a-SiO2 with an OH site density of 4.1 sites/nm², reaction Mo(CO)6 → Mo(CO)5* + CO at a full inhibitor layer of 1,3-dimethylimidazol-2-ylidene (bound by IMe + H* → C5H9N2*; 0.7 per nm²), 1.45 nm² cell by r2SCAN+rVV10 (remark: an unconfirmed saddle; one patch of a glass that a learned potential made; the slab has a lower form) → q_B(reacting O, TS) from Bader charge analysis -1.56 e, q_B(reacting Mo, TS) from Bader charge analysis 1.50 e, q_B(reacting C, TS) from Bader charge analysis 1.11 e